Calculated properties

With r²SCAN+D4, we obtain for rhombohedral ordered Ga0.5Al0.5Sb (R3m) an elastic Debye temperature θD of 283.1 K.